First-principles data

Calculations on the reaction CH3C(C)C(CC)CHCHCC* → CCCHCHCCC* + CH3CC* on Ru(0001) with optB88-vdW//rev-vdW-DF2 (remark: not checked against measurements) yield a reaction energy (each species adsorbed separately) of 0.04 eV.
Calculations on the reaction Mo(C6H6)* + O* → Mo(cyclo[CCHCHCHCHCH])* + OH* on Mo(111) with RPBE//rev-vdW-DF2 (remark: this method puts whole depositions too far uphill) yield a reaction energy (each species adsorbed separately) of 0.65 eV.